tantalum aluminum nitride Ta$_3$Al$_2$N (#213), (310) facet
functional: r²SCAN+rVV10
E$_{surf}$: 2.7 J m-2

intermetallic Lu$_3$Os$_2$Ga$_9$(001) surface (#71)
functional: r2SCAN
E$_{surf}$: 1.3 J m-2

intermetallic Ti$_3$Ni$_4$Ga$_2$ (#166)
functional: r2SCAN
calculated bandgap: 0.0 eV

intermetallic WMo$_7$ (#123)
functional: r2SCAN
modulus of elasticity in shear: 132 GPa
tensile modulus: 343 GPa

thallium mercury ruthenium telluride Tl$_{16}$Hg$_7$RuTe$_{16}$ (#1)
functional: HSE06
calculated bandgap: 0.6 eV

Y6FeSb2 (P-62m), (11-20) surface
functional: r2SCAN
E$_{surf}$: 0.9 J m-2

C$_3$AsN$_3$F$_8$(201) surface (#15)
functional: r²SCAN+rVV10
E$_{surf}$: 0.1 J m-2

thorium carbide ThC$_2$ (#139), (100) facet
functional: r²SCAN+rVV10
E$_{surf}$: 1.7 J m-2

MgSb$_2$Te$_4$(0001) surface (#166)
functional: the study of adsorption in HSE06 (starting from r²SCAN+rVV10's structures)
CO adsorption energy (HSE06): 0.01 eV

strontium lead tantalum oxide Sr$_7$PbTa$_{16}$O$_{48}$ (#8)
functional: HSEsol
cell volume per atom: 13 Å³/atom

MgAg$_2$SiTe$_4$ (#121), neutral vacancy on the Si sublattice
functional: r2SCAN
vacancy-induced change in total magnetic moment: 0.00 μ_B

MoIn$_{24}$As$_7$Te$_{24}$ (#8), element: Mo
functional: a learned potential, harmonic, on a structure that the potential relaxed and DFT didn't
lowest Γ-point optical phonon frequency from a machine-learned potential (negative if imaginary): 17 1/cm
highest zone-centre mode wavenumber from an ML force field neglecting LO/TO splitting: 287 1/cm
lowest phonon frequency at cell-doubling wavevectors from a machine-learning potential (negative if imaginary): 14 1/cm
wavenumber of the largest imaginary mode from a machine-learned force field (written as negative, 0 if absent): 0 1/cm
maximum phonon frequency (machine-learning potential): 289 1/cm
⟨ω$_{ph}$⟩ (ML potential): 117 1/cm